[HSE06//r²SCAN+rVV10] AlN(10-10), with one OH on each top Al and one H on each top N, after replacing 6.5 OH per nm² by Br, 0.93 nm² cell (remark: the starting surface has a lower form): vacuum level offset between the modified and unmodified surfaces (modified minus unmodified), referenced to the bulk-like region of the slab = 1.43 eV
[HSE06//r²SCAN+rVV10] initially bare a-Al2O3 after replacement of 5.4 O/nm² with Cl (2 Cl per O replaced), periodic surface cell, 1.11 nm² in area (remark: a rebuilt layer, which a real surface needn't reach; one patch of a glass that a learned potential made): vacuum level offset between the modified and unmodified surfaces (modified minus unmodified), referenced to the bulk-like region of the slab = 1.60 eV
[RPBE//r²SCAN+rVV10] rearranged fluorinated (-111)-oriented monoclinic HfO2 surface with F, after adsorption of 1.5 × 10¹⁴ HF molecules/cm², periodic surface cell, 1.31 nm² in area (remark: a rebuilt layer, which a real surface needn't reach): vacuum level offset between the modified and unmodified surfaces (modified minus unmodified), referenced to the bulk-like region of the slab = -0.26 eV
[RPBE//r²SCAN+rVV10] previously adsorbate-free (110) face of rutile-structure SnO2 loaded with 4.7 HBr per square nanometer, periodic surface cell, 1.29 nm² in area (remark: sensitive to the slab's thickness): vacuum level offset between the modified and unmodified surfaces (modified minus unmodified), referenced to the bulk-like region of the slab = -0.68 eV
[HSE06//r²SCAN+rVV10] SrTiO3(001) (tetragonal, SrO-terminated), bare before adsorption of 0.8 HCl per nm², periodic surface cell, 1.21 nm² in area: vacuum level offset between the modified and unmodified surfaces (modified minus unmodified), referenced to the bulk-like region of the slab = 1.14 eV
[RPBE//r²SCAN+rVV10] initially unmodified, bare monoclinic WO3(001) in which 0.9 O per square nanometre have each given way to 2 Cl, periodic surface cell, 1.08 nm² in area: vacuum level offset between the modified and unmodified surfaces (modified minus unmodified), referenced to the bulk-like region of the slab = 0.30 eV
[rev-vdW-DF2//r²SCAN+rVV10] hydroxylated MgO(111) surface (13.1 bridging OH per nm²) after adsorption of 4.4 HCl per nm², periodic surface cell, 0.92 nm² in area (remark: a rebuilt layer, which a real surface needn't reach): vacuum level offset between the modified and unmodified surfaces (modified minus unmodified), referenced to the bulk-like region of the slab = 3.28 eV
[rev-vdW-DF2//r²SCAN+rVV10] rearranged form of amorphous Si3N4 with F and NH, after adsorbing 0.9 HF per nm², periodic surface cell, 1.16 nm² in area (remark: a rebuilt layer, which a real surface needn't reach; one patch of a glass that a learned potential made): vacuum level offset between the modified and unmodified surfaces (modified minus unmodified), referenced to the bulk-like region of the slab = -0.12 eV
[HSE06//r²SCAN+rVV10] F-adsorbed GaAs(110) (θ = 22.2 F/nm², initially adsorbate-free surface), periodic surface cell, 1.35 nm² in area (remark: a rebuilt layer, which a real surface needn't reach; r2SCAN+rVV10 missed its lab check on level shifts): vacuum level offset between the modified and unmodified surfaces (modified minus unmodified), referenced to the bulk-like region of the slab = 2.56 eV
[r²SCAN+rVV10] H-terminated Ge(110) (one H per top Ge atom) with 4.4 HCl per nm² adsorbed, periodic surface cell, 1.36 nm² in area (remark: a rebuilt layer, which a real surface needn't reach; this method missed its lab check on level shifts): vacuum level offset between the modified and unmodified surfaces (modified minus unmodified), referenced to the bulk-like region of the slab = 0.98 eV
[RPBE//r²SCAN+rVV10] 4H-SiC(000-1):H (one H per top C atom) following adsorption of 24.4 O per square nanometre, periodic surface cell, 0.98 nm² in area (remark: a rebuilt layer, which a real surface needn't reach; on the hexagonally stacked one of this polytype's two terraces; r2SCAN+rVV10 missed its lab check on level shifts): vacuum level offset between the modified and unmodified surfaces (modified minus unmodified), referenced to the bulk-like region of the slab = 0.95 eV
[r²SCAN+rVV10] fluorinated anatase TiO2(001) with 4.7 terminal F per nm², after replacement of 4.7 O per nm² by 2 F each, periodic surface cell, 1.28 nm² in area (remark: a rebuilt layer, which a real surface needn't reach): vacuum level offset between the modified and unmodified surfaces (modified minus unmodified), referenced to the bulk-like region of the slab = 0.59 eV
[HSE06//r²SCAN+rVV10] Cl-adsorbed GaN(10-10) (θ = 6.1 Cl/nm², initially adsorbate-free surface), periodic surface cell, 0.99 nm² in area (remark: a rebuilt layer, which a real surface needn't reach): vacuum level offset between the modified and unmodified surfaces (modified minus unmodified), referenced to the bulk-like region of the slab = 1.39 eV
[rev-vdW-DF2//r²SCAN+rVV10] diamond(111), with one H on each top C atom, after replacing 18.3 H per nm² by Cl, periodic surface cell, 0.88 nm² in area (remark: a rebuilt layer, which a real surface needn't reach; r2SCAN+rVV10 missed its lab check on level shifts): vacuum level offset between the modified and unmodified surfaces (modified minus unmodified), referenced to the bulk-like region of the slab = 2.66 eV
[HSE06//r²SCAN+rVV10] a rearranged form of α-cristobalite SiO2(101) with NH2, after adsorbing 0.6 HF per nm², 1.63 nm² cell (remark: the surface is metastable, as it has a lower form): vacuum level offset between the modified and unmodified surfaces (modified minus unmodified), referenced to the bulk-like region of the slab = 0.20 eV
[rev-vdW-DF2//r²SCAN+rVV10] initially unpassivated silicon (111), 2×2 adatom model with rest atoms, after adsorbing 7.8 fluorine atoms per nm², periodic surface cell, 1.53 nm² in area (remark: a rebuilt layer, which a real surface needn't reach; r2SCAN+rVV10 missed its lab check on level shifts): vacuum level offset between the modified and unmodified surfaces (modified minus unmodified), referenced to the bulk-like region of the slab = 1.22 eV
[r²SCAN+rVV10] reconstruction of the clean β-phase Ga2O3 (010) face, after HCl adsorption (10.2 molecules nm⁻²), periodic surface cell, 1.37 nm² in area (remark: a rebuilt layer, which a real surface needn't reach): vacuum level offset between the modified and unmodified surfaces (modified minus unmodified), referenced to the bulk-like region of the slab = 0.28 eV
[HSE06//r²SCAN+rVV10] surface obtained from bare rutile GeO2(110) by removing 1.9 O per nm² and incorporating 2 F for every O lost, periodic surface cell, 1.07 nm² in area (remark: sensitive to the slab's thickness): vacuum level offset between the modified and unmodified surfaces (modified minus unmodified), referenced to the bulk-like region of the slab = 0.52 eV
[RPBE//r²SCAN+rVV10] initially bare bixbyite Y2O3(111), after replacing 6.2 O per nm² by S, 1.94 nm² cell (remark: a rebuilt layer, which a real surface needn't reach): vacuum level offset between the modified and unmodified surfaces (modified minus unmodified), referenced to the bulk-like region of the slab = 2.01 eV
[rev-vdW-DF2//r²SCAN+rVV10] Cl-adsorbed InP(110) (θ = 1.4 Cl/nm², initially adsorbate-free surface), periodic surface cell, 1.47 nm² in area (remark: a rebuilt layer, which a real surface needn't reach; r2SCAN+rVV10 missed its lab check on level shifts): vacuum level offset between the modified and unmodified surfaces (modified minus unmodified), referenced to the bulk-like region of the slab = 0.58 eV
[HSE06//r²SCAN+rVV10] initially bare In0.5Ga0.5As(110), after adsorbing 11.0 Cl per nm², 1.46 nm² cell (remark: a rebuilt layer, which a real surface needn't reach; r2SCAN+rVV10 missed its lab check on level shifts; the alloy is an ordered stand-in): vacuum level offset between the modified and unmodified surfaces (modified minus unmodified), referenced to the bulk-like region of the slab = 1.93 eV
[HSE06//r²SCAN+rVV10] rearranged bare monoclinic ZrO2(001) after replacement of 11.2 O/nm² with 2 F each, periodic surface cell, 1.07 nm² in area (remark: a rebuilt layer, which a real surface needn't reach): vacuum level offset between the modified and unmodified surfaces (modified minus unmodified), referenced to the bulk-like region of the slab = -0.28 eV
[r²SCAN+rVV10] initially adsorbate-free hexagonal La2O3(0001) bearing 3.3 adsorbed HBr per nm², periodic surface cell, 1.20 nm² in area (remark: a rebuilt layer, which a real surface needn't reach): vacuum level offset between the modified and unmodified surfaces (modified minus unmodified), referenced to the bulk-like region of the slab = 0.83 eV
[RPBE//r²SCAN+rVV10] initially bare a-InGaZnO4 after replacement of 6.0 O/nm² with Cl (2 Cl per O replaced), periodic surface cell, 1.16 nm² in area (remark: a rebuilt layer, which a real surface needn't reach; one patch of a glass that a learned potential made): vacuum level offset between the modified and unmodified surfaces (modified minus unmodified), referenced to the bulk-like region of the slab = 1.43 eV